Computed values

Within r2SCAN meta-GGA, TiCuSn in P63mc (remark: without LO-TO splitting) is found to have a highest optical phonon frequency at Γ of 236 cm-1. LaPd5 in P6/mmm, no. 191 was studied in r2SCAN meta-GGA (remark: without LO-TO splitting), where its highest optical phonon frequency at Γ equals 263 cm-1.